Relaxed structures from a DFT study of the gas-phase protolysis MoCl3I2 + HI → MoCl2I3 + HCl

They can include metastable forms and fragments. Learned potentials proposed many of the starting structures.

A free molecule (3 Cl, 2 I and 1 Mo atoms, doublet), relaxed in ωB97X-D3(BJ):
6
pbc="F F F"
Mo -0.007 -0.124 -0.06
Cl -2.074 0.611 -0.664
Cl 2.089 -0.336 0.797
Cl -0.125 -2.094 -1
I 0.922 1.829 -1.442
I -0.806 0.114 2.368
